First-principles data

## KInTe2 (space group I4/mcm, No. 140), (100) surface
DFT-r2SCAN results
ionization potential: 5.62 eV